{"formula": "ordered Ge0.375Si0.625", "sg": "Pmm2, #25", "case": "point defect Ge_{Si}^{0} (next to 2 Ge and 2 Si), under +1.5% of biaxial strain in the (001) plane, 32-atom cell", "xc": "DFT-PBEsol", "mean outward shift of the defect site's first shell of neighbours [Å]": 0.040, "largest shift of a host atom [Å]": 0.040}
{"formula": "MoS4Se2W2", "sg": "P3m1, #156", "case": "point defect Mo_{W}^{0} (site 1 of 2), 36-atom cell", "xc": "PBE+D3(BJ)", "mean outward shift of the defect site's first shell of neighbours [Å]": -0.003, "largest shift of a host atom [Å]": 0.007}
{"formula": "ω-B2W", "case": "point defect Va_{B}^{0} (site 2 of 3), 48-atom cell", "xc": "DFT-r2SCAN", "mean outward shift of the defect site's first shell of neighbours [Å]": -0.054, "largest shift of a host atom [Å]": 0.054}
{"formula": "ordered MoS1.5Te0.5", "sg": "P3m1, #156", "case": "point defect Va_{S}^{0} (site 2 of 3), 24-atom cell", "xc": "rVV10", "mean outward shift of the defect site's first shell of neighbours [Å]": -0.010, "largest shift of a host atom [Å]": 0.084}